Computed values

Formula; Symmetry; measured; Functional; Calculated band-gap energy [eV]
Pb2WReO6; Fm-3m; -; SCAN; 0.00
V3Re7; P3m1; V3Re7 (phase not stated): band gap 0 eV (a metal, no gap); PBEsol; 0.00